[r2SCAN on r2SCAN+rVV10 geometries] Mo(110), with half a layer of O in threefold hollows (2×1), surface Mo atom (bonded to 2 O and 10 Mo, and to F of the adsorbate; 1.1 Å below the adsorbate-free surface's top heavy atom; one of 3 alike) beside reacted SF6 (split into F3S (on O) and 3 × F (on Mo)), coverage 0.89 per nm² (remark: other products may be lower): Bader charge on Mo in the ground state = 0.86 e, Mo Bader charge (core-hole state, incl. hole charge) = 0.39 e, spread of the Mo 3d5/2 initial-state shifts across like atoms (highest minus lowest) = 0.10 eV